V_O with added Cl near the a-Al2O3/a-SiO2 interface, 0.6 Å into the a-Al2O3 from interface 1 / DFT (r2SCAN) (remark: one site in one model; includes a wider rearrangement of the stack; its depth differs with its charge; the same calculation in HSE06 missed its lab check) / thermodynamic charge-state transition energy (+1/-1) measured from the valence band top of amorphous Al2O3: 3.11 eV